## non-crystalline In–Ga–Zn oxide with [In]:[Ga]:[Zn] = 5:1:6, nearest metal to an H on metal at an O vacancy holding two H (charge 0)
HSE06 on r2SCAN geometries results
remark: such values missed their lab check; a learned potential made the glass; some sites include a lasting rearrangement of the glass
average magnitude of C_Q(⁶⁷Zn) over 6 such Zn sites: 18.7 MHz
minimum magnitude of the ⁶⁷Zn quadrupolar coupling constant C_Q over 6 sites where that atom is Zn: 5.6 MHz
⁶⁷Zn C_Q magnitude (max of 6 Zn sites): 33.7 MHz
standard deviation (1σ) of the magnitude of the ⁶⁷Zn quadrupolar coupling constant C_Q over 6 Zn sites: 9.6 MHz
site-averaged ⁶⁷Zn quadrupolar coupling magnitude abs(C_Q) over 3 sites bonded to 3 O and 1 H: 21.0 MHz
site-averaged ⁶⁷Zn quadrupolar coupling magnitude abs(C_Q) over 3 sites bonded to 4 O and 1 H: 16.3 MHz

## non-crystalline In–Ga–Zn oxide with [In]:[Ga]:[Zn] = 2:1:2, metal with a share of the trapped electrons at an O vacancy (charge 0)
DFT-r2SCAN results
remark: such values missed their lab check; a learned potential made the glass; some sites may ionize in a larger cell; some sites include a lasting rearrangement of the glass
average magnitude of C_Q(⁶⁷Zn) over 12 such Zn sites: 25.7 MHz
minimum magnitude of the ⁶⁷Zn quadrupolar coupling constant C_Q over 12 sites where that atom is Zn: 10.8 MHz
⁶⁷Zn C_Q magnitude (max of 12 Zn sites): 49.0 MHz
standard deviation (1σ) of the magnitude of the ⁶⁷Zn quadrupolar coupling constant C_Q over 12 Zn sites: 12.0 MHz
mean absolute ⁷¹Ga quadrupolar coupling constant C_Q over 16 sites where that atom is Ga: 18.7 MHz
⁷¹Ga nuclear quadrupole coupling constant C_Q (smallest absolute value, 16 sites with Ga in that position): 10.3 MHz

## non-crystalline In–Ga–Zn oxide with [In]:[Ga]:[Zn] = 1:2:1, metal atom (of those within 4 Å) whose 1s level changes most at an O vacancy (charge +2)
HSE06 on r2SCAN geometries results
remark: such values missed their lab check; a learned potential made the glass; some sites include a lasting rearrangement of the glass
average magnitude of C_Q(⁶⁷Zn) over 12 such Zn sites: 43.9 MHz
minimum magnitude of the ⁶⁷Zn quadrupolar coupling constant C_Q over 12 sites where that atom is Zn: 22.3 MHz
⁶⁷Zn C_Q magnitude (max of 12 Zn sites): 60.9 MHz
standard deviation (1σ) of the magnitude of the ⁶⁷Zn quadrupolar coupling constant C_Q over 12 Zn sites: 12.5 MHz
size of the quadrupole coupling C_Q of ⁶⁷Zn, mean over the 6 sites where it's bonded to 3 O: 53.4 MHz
size of the quadrupole coupling C_Q of ⁶⁷Zn, mean over the 6 sites where it's bonded to 4 O: 34.4 MHz

## amorphous In-Ga-Zn oxide (In:Ga:Zn = 2:1:3), metal atom (of those within 4 Å) whose 1s level changes most at an O vacancy (charge +2)
LAK on r2SCAN geometries results
remark: such values missed their lab check; a learned potential made the glass; some sites include a lasting rearrangement of the glass
average magnitude of C_Q(⁶⁷Zn) over 17 such Zn sites: 34.5 MHz
minimum magnitude of the ⁶⁷Zn quadrupolar coupling constant C_Q over 17 sites where that atom is Zn: 16.2 MHz
⁶⁷Zn C_Q magnitude (max of 17 Zn sites): 59.2 MHz
standard deviation (1σ) of the magnitude of the ⁶⁷Zn quadrupolar coupling constant C_Q over 17 Zn sites: 14.2 MHz
size of the quadrupole coupling C_Q of ⁶⁷Zn, mean over the 5 sites where it's bonded to 3 O: 49.8 MHz
size of the quadrupole coupling C_Q of ⁶⁷Zn, mean over the 11 sites where it's bonded to 4 O: 29.1 MHz

## a-InGaZnO4, metal with a share of the trapped electrons at an O vacancy holding one H (charge -1; with two electrons trapped on metals)
DFT-r2SCAN results
remark: such values missed their lab check; a learned potential made the glass; some sites may ionize in a larger cell; some sites include a lasting rearrangement of the glass; most sites are probably less stable than at charge +1
average magnitude of C_Q(⁶⁷Zn) over 27 such Zn sites: 21.5 MHz
minimum magnitude of the ⁶⁷Zn quadrupolar coupling constant C_Q over 27 sites where that atom is Zn: 9.0 MHz
⁶⁷Zn C_Q magnitude (max of 27 Zn sites): 48.1 MHz
standard deviation (1σ) of the magnitude of the ⁶⁷Zn quadrupolar coupling constant C_Q over 27 Zn sites: 10.0 MHz
site-averaged ⁶⁷Zn quadrupolar coupling magnitude abs(C_Q) over 5 sites bonded to 2 O and 1 H: 27.9 MHz
size of the quadrupole coupling C_Q of ⁶⁷Zn, mean over the 15 sites where it's bonded to 3 O: 19.0 MHz